Crystal & System & Functional & Remark & ¹⁷O quadrupole coupling C_Q (eQV_zz/h) [MHz] \\
\hline
amorphous InGaZnO4 of low density (5.24 g/cm³) & O atom (bonded to 2 In, 1 Ga and 1 Zn; 3.64 Å from the defect) at interstitial H (charge -1; as a hydroxyl; nearest metals In at 2.5 Å, In at 2.7 Å, Zn at 2.8 Å, In at 2.8 Å and In at 3.1 Å) & LAK on r2SCAN geometries & such values missed their lab check; a learned potential made the glass; metals trap two of the electrons, and in HSE06 such forms are almost never as stable as charge +1; includes a lasting rearrangement of the glass & 5.38 \\